DFT results

Compound & Functional & Remark & Reaction energy for separately adsorbed reactants and products [eV] \\
\hline
Ta(NH$_3$)F$_2$(ads) → TaF$_2$(ads) + NH$_3$(ads) on ε-TaN(10-11) (N termination) & r2SCAN+rVV10//rev-vdW-DF2 & this method puts whole depositions too far uphill & -0.41 \\